Calculated properties

At the PBE level, BaSrTiPbO6 [Cm] shows a mixing energy relative to BaSrPb2O6 and BaSrTi2O6 in the Imm2 structure of 26.27 meV per atom.